Simulation summary

We ran r2SCAN on r2SCAN+rVV10 geometries on an F atom (bonded to Zn of the surface) of intact adsorbed ClF3 on hydroxylated wz-ZnO(0001) (5.6 μ-OH nm⁻²) (coverage = 0.92/nm2) (remark: the slab has an unscreened polarization field; partly dissociated, with a bond stretched by over 18%; at best metastable, as a reacted form is lower; a bond of the surface opens) and found that its Bader charge of F (ground state) is -0.66 e, its Bader charge of F (with the core hole, counting its charge) is -0.02 e and its adsorbate's gain of Bader electrons with the core hole (which overstates the charge transfer) is 0.22.
We ran r2SCAN on r2SCAN+rVV10 geometries on an F atom (in F5W; bonded to W) of the adsorbed product of the step O-H* + WF6 → O-WF5* + HF on amorphous Al2O3 bearing 7.2 OH groups per square nanometer (coverage = 0.90/nm2) (remark: one small patch, and a learned potential made the glass; the surface is metastable, as it has a lower form; the product may have lower forms; less sure, as electrons probably drifted into a level that the hole pulls down) and found that its Bader charge of F (with the core hole, counting its charge) is 0.06 e and its adsorbate's gain of Bader electrons with the core hole (which overstates the charge transfer) is 0.27.
When an F atom (in F5W; bonded to W, and to Rh of the surface; one of 2 alike) of the adsorbed product of the step WF6 → WF5* + F* on bare Rh(111) (coverage 1.01 per nm²) is calculated with r2SCAN on r2SCAN+rVV10 geometries (remark: the product may have lower forms), the Bader charge of F (ground state) is -0.66 e, the Bader charge of F (with the core hole, counting its charge) is -0.03 e and the adsorbate's gain of Bader electrons with the core hole (which overstates the charge transfer) is 0.59.
We ran r2SCAN on an additional F atom in a-Ta50N32O18 (in one cell, at the highest saddle of the easiest endless path, with nearby atoms O 2.14, Ta 2.20, O 2.33, O 2.34, Ta 2.35, Ta 2.41 Å away) (remark: a learned potential made the glass) and found that its Bader charge of F is -0.77 e, its rough partial volume of F is 6.4 Å³ and its largest displacement of a host atom (one of O) is 1.40 Å.